Calculated properties

Q: What does GGA-PBEsol give for Zr7MnCo12CuSn7 in #216?
A: The ΔHf is -0.40 eV/atom.